DFT results

We ran r2SCAN on TiVO4 (space group Cm, no. 8) (remark: doubtful: it includes the strain energy of another functional's geometry) and found that its mixing energy relative to VO2 and TiO2 in the C2/m structure is 13.64 meV/atom.